DFT results

Formula	Space group	System	experimental value	Method	Remark	Theoretical bandgap energy [eV]
Ag1 Au1 Ba1 Se2	Cmme	-	-	optPBE-vdW	-	0.76
BaLa3	P4/mmm	-	-	HSE06 hybrid DFT	-	0.00
ordered ZrS0.5Se0.5Te	Pm	-	-	HSE06+D3(BJ)	-	0.00
Co2 Sn1 Zn1	Fm-3m	+0.8% biaxial strain in the (110) plane	-	DFT (PBEsol)	-	0.00
HgBe4S5	I-4m2	-3% uniaxial strain along [110], other dimensions held	-	HSE06 hybrid DFT	-	3.08
Th2N2Se	P-3m1	-	-	HISS+SOC	-	2.73
digallium trisulfide	I41md	-	Ga2S3 (Cc): band gap 3.2 eV	DD-r2SCANH	-	4.49
Ti2Ge	I4/mmm	-	-	DFT (PBEsol)	-	0.00
α-dilithium oxide	-	+1.6% uniaxial strain along [110]	unstrained Li2O (Fm-3m): band gap 8.0 eV (single crystal)	PBE0	-	7.31
Mo2N	Pmmn	-	Mo2N (phase not stated): band gap 0 eV (a metal, no gap)	HSEsol	-	0.00
zinc monoxide	R3m	-	ZnO (phase not stated): band gap 3.2 eV (near room temperature)	LAK	-	1.43
PbSi2Ge3	Imm2	-	-	HSE06 hybrid DFT	doubtful	0.25
B4 Mo1 Nb1 Ti2	Amm2	on the lattice of NbW2MoB4	-	DFT (PBEsol)	-	0.00
half-Heusler ZrRhBi	-	+2% biaxial strain in the (001) plane	-	RS-DDH	-	1.07
ordered RbCl0.25Br0.75	Pm-3m	+2.4% uniaxial strain along [110]	-	DD-RSH-CAM	-	7.84
Au1 Zn1	P-3m1	3 + 3 superlattice	Au1 Zn1 (CsCl type, Pm-3m): band gap 0 eV (a metal, no gap)	HSE06 hybrid DFT	-	0.00